Simulation summary

Q: What does PBEsol give for an isolated Mo adatom on Cu(111) with 25% Zn in the top layer (remark: not checked against measurements; the added element's arrangement is assumed)?
A: The lowest hopping diffusion barrier is 0.233 eV.